Calculated properties

formula	space group	method	cell volume per atom [A^3/atom]
MgZnS2	R3m	DFT-PBEsol	20.8